formula	symmetry	method	energy separation between the two highest valence bands [eV]
Fr₂NaScBr₆	Fm3̄m, no. 225	r2SCAN+rVV10	0.00